Nb2MoO8 in Cmm2, on the lattice of V2MoO8 | DFT (r2SCAN) | electron effective mass: 0.91 electron masses
Bi₂Ga₂Se₃Te₃ in R3m, on the lattice of Bi2Sb2Se3Te3 | r²SCAN+rVV10 | mean distance to the nearest neighbour: 2.869 Å | mean distance from the Ga site to its 6 nearest neighbours: 2.863 Å
C₂H₁₀N₂OSe₃W in P2₁/c, on the lattice of C2H10N2OS3W | rVV10 (remark: doubtful: two programs disagree under rVV10) | electron effective mass: 3.03 electron masses
ZrHfCu in P4/nmm | SevenNet-l3i5 (machine-learned potential) | bulk modulus: 105 GPa
stannite copper zinc tin selenide | SCAN+rVV10 (remark: doubtful: it includes the strain energy of another functional's geometry) | formation energy: -0.40 eV per atom; vs expt.: Cu2ZnSnSe4 (I-4): formation enthalpy = -391.91 kJ/mol (298 K, calorimetry from elements)
Mn₅B₂ in C2/c | DFT (LDA) (remark: doubtful: it includes the strain energy of another functional's geometry) | formation energy: -0.31 eV per atom
D019 Fe₃Ga | DFT-PBEsol | lattice constant a: 5.096 Å | lattice constant c: 4.115 Å | density: 8.513 g/cm³ | mean distance to the nearest neighbour: 2.470 Å
MnB₂GeO₆ in R3̄, spins ferromagnetic | r²SCAN+rVV10 | volume: 9.1 Å³ per atom